Computed values

rhombohedral lanthanum iron oxide in No. 167, uniaxially strained by +2% along [11$\bar{2}$0], zero transverse strain by r2SCAN (remark: doubtful: the cells may differ in a second way, such as a distortion that only some of them made, so their differences needn't come from the stated change) → net magnetization 1.0 Bohr magnetons per atom [observed: unstrained LaFeO3 (orthorhombic perovskite, Pnma): saturation moment per atom = 0.0088 μB (single crystal, in a saturating field, weak ferromagnetic moment of canted antiferromagnet, bulk)]